Computed values

According to SevenNet-0 (machine-learned potential), tetragonal barium titanate [P4mm] ((100)-plane biaxial strain: -3%) has a lowest zone-centre optic mode frequency (negative when imaginary) of -214.1 cm⁻¹. According to DFT (PBEsol), CuSnPF [P4/mmm] has a lowest zone-centre optic mode frequency (negative when imaginary) of -102.3 cm⁻¹. According to PET-OMat-S (machine-learned potential), ordered HgSe0.5Te0.5 [P3m1] has a lowest zone-centre optic mode frequency (negative when imaginary) of 21.33 cm⁻¹. According to DFT (PBE), hcp Re [P63/mmc] has a lowest zone-centre optic mode frequency (negative when imaginary) of 69.39 cm⁻¹. According to DFT (PBE), pyrite-type palladium diarsenide has a lowest zone-centre optic mode frequency (negative when imaginary) of 87.08 cm⁻¹. According to SevenNet-l3i5 (machine-learned potential), RuSnSr2O6 [I4/m] has a lowest zone-centre optic mode frequency (negative when imaginary) of -75.70 cm⁻¹. According to PET-OMAD-S (machine-learned potential), ordered Ta0.5Nb0.5N [P-6m2] has a lowest zone-centre optic mode frequency (negative when imaginary) of 168.3 cm⁻¹. According to PBEsol+D3, Ga2TeSe [R3m] (-2.25% biaxial strain in the (0001) plane, other dimensions held) has a lowest zone-centre optic mode frequency (negative when imaginary) of 50.89 cm⁻¹. At the DFT (PBE) level, AlBNP [P3m1] ((0001)-plane biaxial strain: -1%) shows a lowest zone-centre optic mode frequency (negative when imaginary) of 185.4 cm⁻¹. At the PET-MAD-S 1.6 (machine-learned potential) level, SnCdSTe [P3m1] shows a lowest zone-centre optic mode frequency (negative when imaginary) of 18.04 cm⁻¹. At the SevenNet-l3i5+D3(BJ) (machine-learned potential) level, ordered Cd0.75Zn0.25Se0.5Te0.5 [P3m1] shows a lowest zone-centre optic mode frequency (negative when imaginary) of 23.75 cm⁻¹. At the MACE-MPA-0 (machine-learned potential) level, Hf5CO4 [R-3m] shows a lowest zone-centre optic mode frequency (negative when imaginary) of 52.97 cm⁻¹. According to PET-OMat-S+D3(BJ) (machine-learned potential), Ga2InSb3 [C222] has a lowest zone-centre optic mode frequency (negative when imaginary) of 36.20 cm⁻¹. At the MACE-MPA-0 (machine-learned potential) level, Sr2ZrNbO6 [P4/mmm] shows a lowest zone-centre optic mode frequency (negative when imaginary) of -80.51 cm⁻¹. At the DFT (PBEsol) level, SnHf3O8 [P-43m] shows a lowest zone-centre optic mode frequency (negative when imaginary) of 115.2 cm⁻¹, an average electronic part of the relative permittivity of 5.140, a zero-frequency electronic refractive index (directional average) of 2.267 and a double refraction (n_e − n_o) of 0.000. According to CHGNet 0.3.0 (machine-learned potential), α-zirconium (+3.38% [0001]/[1-100] shear strain) has a lowest zone-centre optic mode frequency (negative when imaginary) of 47.76 cm⁻¹. According to DFT (PBEsol), Sc2PBr [P4/mmm] (at 12 GPa) has a lowest zone-centre optic mode frequency (negative when imaginary) of 124.0 cm⁻¹. According to PBE+D3(BJ), W3S5Se [Cm] (+2% biaxial strain in the (001) plane) has a lowest zone-centre optic mode frequency (negative when imaginary) of 124.9 cm⁻¹. At the DFT (r2SCAN) level, RuCuAl [P3m1] (at 9 GPa) shows a lowest zone-centre optic mode frequency (negative when imaginary) of 111.7 cm⁻¹. At the DFT (PBEsol) level, hexagonal GaInO3 shows a lowest zone-centre optic mode frequency (negative when imaginary) of 82.20 cm⁻¹. At the DFT (PBE) level, a sheet of Sb2SeTe2 shows a lowest zone-centre optic mode frequency (negative when imaginary) of 50.08 cm⁻¹. At the MACE-MPA-0 (machine-learned potential) level, Tl2Na4CSe [R-3m] shows a lowest zone-centre optic mode frequency (negative when imaginary) of -55.17 cm⁻¹. According to DFT (PBEsol), Al3ScO6 [P-3m1] has a lowest zone-centre optic mode frequency (negative when imaginary) of 139.7 cm⁻¹, an average electronic part of the relative permittivity of 3.704, a zero-frequency electronic refractive index (directional average) of 1.925 and a double refraction (n_e − n_o) of -0.075. At the AM05 level, PbCdSSe [R3m] shows a lowest zone-centre optic mode frequency (negative when imaginary) of 67.66 cm⁻¹. At the optB88-vdW level, WSSe [P-3m1] (-1.5% uniaxial strain along [11-20]) shows a lowest zone-centre optic mode frequency (negative when imaginary) of 22.68 cm⁻¹. At the DFT (PBEsol) level, ordered Ba0.5Sr0.5TiO3 [Amm2] (-4.5% [001] uniaxial strain) shows a lowest zone-centre optic mode frequency (negative when imaginary) of -188.6 cm⁻¹, an average electronic part of the relative permittivity of 6.596 and a zero-frequency electronic refractive index (directional average) of 2.568. Measurements on Ba0.5Sr0.5TiO3 (alloy, Pm-3m) find an electronic permittivity of 5.48 (298 K, square of refractive index, film deposited at 50% OMR, refractive index squared) and a refractive index of 2.45 (film, at 470 nm, 298 K). At the DFT (r2SCAN) level, Cu2O [Pn-3m] shows a lowest zone-centre optic mode frequency (negative when imaginary) of 72.12 cm⁻¹. At the PBE+D3(BJ) level, 1T-niobium diselenide [P-3m1] ((0001)-plane biaxial strain: -3%) shows a lowest zone-centre optic mode frequency (negative when imaginary) of 151.7 cm⁻¹. According to DFT (PBEsol), hexagonal WC [P-6m2] (-1.5% biaxial strain in the (0001) plane) has a lowest zone-centre optic mode frequency (negative when imaginary) of 604.8 cm⁻¹. At the DFT (PBEsol) level, ordered Sc0.5Al0.5N [P3m1] (in the GaAlN2 lattice) shows a lowest zone-centre optic mode frequency (negative when imaginary) of 176.3 cm⁻¹, an average electronic part of the relative permittivity of 5.935, a zero-frequency electronic refractive index (directional average) of 2.436 and a double refraction (n_e − n_o) of -0.039. According to PET-OMat-S (machine-learned potential), VTaO4 [Pmmm] has a lowest zone-centre optic mode frequency (negative when imaginary) of -85.74 cm⁻¹. At the DFT (PBE) level, an atomically thin sheet of InScS3 shows a lowest zone-centre optic mode frequency (negative when imaginary) of 34.89 cm⁻¹.